Al solute at the CSL-matched Mo(110)‖Ti(0001) interface, substitutional solute, most open Mo site, 1.05 nm² of interface per solute atom, 15:14 commensurate surface cells, in-plane rotation 0.4°, titanium strained 1.4% and -0.6% by r²SCAN (remark: not checked against measurements; an idealized interface, with no sites tried inside the Ti; the partner has distorted; a lower, rearranged form isn't counted; may depend strongly on the coverage) -> solute binding energy relative to a substitutional site in bulk Mo, negative if bound 0.05 eV
In segregant at the N-terminated Mo(110)/TiN(111) coincidence interface, solute at an Mo site, 2.9 Å from the interface plane, 0.98 nm² of interface per solute atom, matching 14:13 surface unit cells, rotated 0.8°, TiN at 0.2% and -2.7% strain by r²SCAN (remark: not checked against measurements; an idealized interface, with no sites tried inside the TiN) -> solute binding energy relative to a substitutional site in bulk Mo, negative if bound -0.27 eV
Rh at the bcc Mo Σ9 (114)[1-10] symmetric tilt GB, solute at the Mo site with the most free volume, 1 atom per 0.84 nm² by r²SCAN (remark: this method missed its lab check) -> solute binding energy relative to a substitutional site in bulk Mo, negative if bound -0.66 eV